First-principles data

## 3C-carborundum
WC results
relative total energy (R3m phase taken as zero): 0.04 meV per atom

## zinc-blende SiSn
PET-OMAD-S (machine-learned potential) results
relative total energy (R3m phase taken as zero): -0.73 meV per atom

## CdZnS2 (P-4m2)
r2SCAN meta-GGA results
remark: doubtful: it includes the strain energy of another functional's geometry
relative total energy (R3m phase taken as zero): -14.84 meV per atom

## wurtzite zinc(II) sulfide, input structure: wurtzite (B4)
rev-vdW-DF2 results
remark: doubtful: it includes the strain energy of another functional's geometry
relative total energy (R3m phase taken as zero): 1.97 meV per atom

## MgCdTe2 (I-42d)
DFT (PBEsol) results
relative total energy (R3m phase taken as zero): 0.60 meV per atom